DFT results

Crystal; Symmetry; System; Method; Remark; Result
surface reaction CH₂NH_ads → CHNH_ads + H_ads on RuAl(110), Al/Ru termination; -; -; rev-vdW-DF2; not checked against measurements; ΔE of reaction with adsorbates at infinite separation -0.53 eV
ZrSi2; Cmcm; interstitial F, most stable site, F next to 1 Si and 1 Zr; r²SCAN; -; "partial charge on fluorine from Bader analysis -0.96 e; F Bader volume 9.4 Å³"
Si(100)-(2×1), with one H on each dimer atom; -; one impact of a neutral 5 eV H atom, incident along the normal, aimed at a point 0.1 Å from the highest Si atom, on a line that passes 0.58 Å from H 1.4 Å above the top and 0.10 Å from Si at the top, slab at 0 K, depths below the host's highest atom, negative above it; r²SCAN molecular dynamics; "the total energy wasn't well conserved; one trajectory, not a mean"; "kinetic energy of the substrate at t = 11.9 fs 1.24 eV; kinetic energy of the substrate at t = 14.9 fs 1.27 eV; kinetic energy of the substrate at t = 22 fs 0.59 eV; kinetic energy of the substrate at t = 29.4 fs 0.94 eV; kinetic energy of the substrate at t = 36.9 fs 0.25 eV; kinetic energy of the substrate at t = 44.8 fs 1.02 eV"
4H-silicon carbide; -; Mg–B complex (Mg_Si–B_C), 4H polytype, q = -2, S = 1/2, C(k)–Si(k) pair, ≈C_3v; DD-PBE0 on HSE06 geometries; -; "total spin population on the B atoms 0.52 electrons; total spin population on the C atoms 0.25 electrons; total spin population on the Mg atoms 0.11 electrons; total spin population on the Si atoms 0.13 electrons"
Rh (rhodium metal); Fm3̄m, #225; substitutional Ru, periodic simulation cell of 108 sites; r²SCAN; -; atomic magnetic moment of ruthenium 0.00 Bohr magnetons
amorphous indium-zinc oxide (1:1 In:Zn); -; Zn atom (bonded to 4 O at 1.91 to 2.16 Å), melt-quench model no. 7, without defects; LAK on r²SCAN geometries; "such values missed their lab check; a learned potential made the glass"; ⁶⁷Zn C_Q 25.2 MHz
monoclinic Hf₀.₅Zr₀.₅O₂ (P21/c) with Ca on 3.12% of its metal sites, 1.56% of its O sites vacant as charge compensation and an extra 1.56% vacant without it; -; cell and ions relaxed to zero stress, single Zr₁₆Hf₁₅CaO₆₂ SQS cell; r²SCAN+rVV10; not checked against measurements; "average clamped static dielectric constant 18.4; mean optical dielectric constant 4.87; lowest eigenvalue of the clamped static dielectric tensor 15.3; median principal value of the static relative permittivity tensor, constant strain 19.3; greatest principal value of the static relative permittivity tensor at zero strain change 20.7"
Al₂O₃/In₀.₅Ga₀.₅As(110); -; "Al atom (bonded to 4 O at 1.79 to 1.89 Å and 1 F at 1.83 Å; bonded to the added F; 1.4 Å into the amorphous Al2O3 from the interface) at a Ga dangling bond (backed by three As) with added F (charge 0; 0.6 Å into the In0.5Ga0.5As from the interface) in a stack"; HSE06 ΔSCF; "atoms' shifts narrowly missed their lab check; one small model of the interface; the alloy is an ordered stand-in; the frozen core made Al's shifts 12% off in test molecules"; Al 2p core-level shift relative to the same atom in the defect-free structure -0.07 eV
TiSi₂ (titanium disilicide); Cmcm, #63; S diffusing interstitially, S kicks out Si and takes its lattice site en route; r²SCAN; "not checked against measurements; an unconverged hop may be higher"; "classical (010) in-plane migration barrier (no ZPE) 0.84 eV; energy barrier to diffusion parallel to the (010) plane including zero-point vibrational energy 0.81 eV"
reaction Al(iPr-amd)* → Al* + iPr-amd* on Al-terminated NiAl(100); -; iPr-amd: N,N'-diisopropylacetamidinate; rev-vdW-DF2; this method puts whole depositions too far uphill; ΔE of reaction with adsorbates at infinite separation -0.66 eV
Ge (germanium); -; vacancy–Si complex (v_Ge–Si_Ge), total magnetization (μB): 1 for q = -1, 2 for q = -2; HISS; "the spin is unsure; the pair isn't bound at some charges; such values missed their lab check"; "vertical transition energy for radiative electron capture, initial charge state -1 0.42 eV; vertical photoionisation energy for electron release from charge state -2 0.63 eV; vertical luminescence energy for valence-band hole capture, initial defect charge -2 0.44 eV; optical ionization energy (vertical) for hole detrapping from charge -1 0.65 eV"
the reaction Ru(Me-amd)2(CO)2* → Ru(CH3NC(CH3)NCH2)(Me-amd)(CO)2* + H* on Ru(10-15) precovered with 5.9 CO per nm²; -; 1.69 nm² cell, Me-amd: N,N'-dimethylacetamidinate; r²SCAN+rVV10//rev-vdW-DF2; the same calculation in rev-vdW-DF2 missed its lab check on clean surfaces' barriers; E_TS − E_IS, with the adsorbed reactant as initial state 0.96 eV